r2SCAN run on amorphous InGaZnO4 (a-InGaZnO4), O atom (bonded to 1 In and 3 Zn; 3.61 Å from the defect) at an O vacancy holding one H (charge -1; as H on metal; the missing O was bonded to 2 Ga and 1 Zn; nearest metals Ga at 1.6 Å, Zn at 1.6 Å, Ga at 1.9 Å, Zn at 3.6 Å and Ga at 3.8 Å) (remark: not checked against measurements; a learned potential made the glass; metals trap two of the electrons, and in HSE06 such forms are almost never as stable as charge +1; includes a lasting rearrangement of the glass; without the cell's charged background, about 0.2 eV higher per unit of positive charge; with the core hole its sign may differ) finished: initial-state O 1s binding-energy shift (relative to its element's mean in the defect-free film) = 0.23 eV, initial-state O 1s binding-energy shift (relative to the same atom without the defect) = -0.05 eV